DFT results

## Mg-Hf-Ir-In compound MgHfIrIn in F-43m
PBEsol results
remark: doubtful
εs: 34.8

## SnPb5SiC in I-4
PBEsol results
formation energy: 0.67 eV per atom

## Hf2La2O5Se2 in I4/mmm
r2SCAN results
lowest optical-branch frequency at the BZ center (negative for an imaginary mode): 44.82 cm^-1
average high-frequency dielectric constant: 5.221
zero-frequency electronic refractive index (directional average): 2.285
linear birefringence (e-ray index minus o-ray index): -0.116

## MoPtS2Te2 in P3m1
MVS results
density of states N(E) averaged over approximately EF ± 0.2 eV: 0.507 states/eV per atom
spin polarization near the Fermi level: 63.42 %
highest spin magnetic moment among all atomic sites: 2.233 Bohr magnetons

## indium aluminum molybdenum oxide InAlMo2O8 in P-3m1, under biaxial strain of -0.5% in the (0001) plane
DD-r2SCANH results
calculated Eg^dir: 5.348 eV

## NiCuAs in F-43m
PBEsol results
Debye temperature from elastic constants: 200.8 K

## Hg2Mg2Se3Te in P-4m2, -0.8% biaxial strain in the (100) plane
PBEsol results
remark: without LO-TO splitting
highest phonon wavenumber at q = 0 (without LO–TO splitting): 287 cm^-1

## CdMgS2Te2Zn2 in P2
WC results
hole effective mass mh* harmonically averaged over directions: 0.301 mₑ
mixing enthalpy with respect to P-42m MgCdZn2S4 and P-42m MgCdZn2Te4: 47.53 meV/atom